Simulation summary

[hybrid DFT (HSE06)] SrNiSi2(10-10) surface in R-3m, slab thickness = 4.5 Å (remark: doubtful: it includes the strain energy of another functional's geometry): surface energy = 1.18 J m⁻²
[DFT (LDA)] Pt2AuGa2(100) surface in P4/mbm, slab thickness = 11.1 Å (remark: doubtful: it includes the strain energy of another functional's geometry): surface energy = 1.97 J m⁻²
[hybrid DFT (HSE06)] quadruple perovskite CaCu3Mn4O12 in Im-3, neutral Cu vacancy, 40-atom cell (remark: doubtful): calculated width of the largest electronic gap close to E_F = 0.764 eV, calculated electronic gap between occupied and empty levels = 0.764 eV, total spin moment m_s of the cell = 21 μ_B, largest atomic spin magnetic moment = 2.940 μ_B
[WC] nickel monoaluminide (NiAl) in P3m1, Fe at the Ni position (site 2 of 3), 16.7% Fe-doped: D(E) averaged from about 0.4 eV below to about 0.4 eV above E_F = 0.651 states/eV per atom, electron spin polarization in an energy window around E_F = -15.11 %, total spin moment m_s of the cell = 2.667 μ_B, largest atomic spin magnetic moment = 2.390 μ_B
[r2SCAN+D3(BJ)] Hf3Sn2S3Se7 in P3m1, neutral Se vacancy (site 5 of 7), 45-atom cell: average outward displacement of the defect's nearest neighbors = 0.045 angstrom, largest host-atom relaxation distance = 0.562 angstrom
[r2SCAN+D3(BJ)] Ag2CdSiS2Se2 in C2, As substituting for Se, 1 in 8: substitution energy E_sub = 1.57 eV
[hybrid DFT (HSE06)] Nb13Rh3 in Amm2, neutral Nb vacancy (site 7 of 7), 32-atom supercell, Nb-rich conditions (remark: doubtful: it includes the strain energy of another functional's geometry): ΔE_f = 3.17 eV
[r2SCAN+D3(BJ)-ATM] Sc2InAl2N5(010) surface in Imm2, slab thickness = 8.8 Å: IP = 4.29 eV
[GAM] Ca2Ag5Zn2 in P4/mmm, Ga at the Zn position, 1 out of 8 (remark: doubtful: it includes the strain energy of another functional's geometry): substitution energy E_sub = -0.33 eV
[hybrid DFT (HSE06)] Cu2HgSnTe4 in I-42m, Ru substituting for Sn, 1 in 4: calculated width of the largest electronic gap close to E_F = 0.465 eV, calculated electronic gap between occupied and empty levels = 0.465 eV, total spin moment m_s of the cell = 0.000 μ_B, largest atomic spin magnetic moment = 0.007 μ_B
[DFT (r2SCAN)] FePt2Ga in I4/mmm: stiffness matrix element C12 = 204.4 GPa, stiffness matrix element C13 = 154.8 GPa, stiffness matrix element C33 = 301.1 GPa, stiffness matrix element C44 = 68.96 GPa, largest atomic spin magnetic moment = 3.262 μ_B, Poisson's ratio (Voigt–Reuss–Hill average) = 0.350
[DFT (r2SCAN)] tetragonal zircon bismuth vanadate in I4_1/amd, Ag at the vanadium position, 1 out of 6 (remark: doubtful: it includes the strain energy of another functional's geometry): substitution energy E_sub = 12.50 eV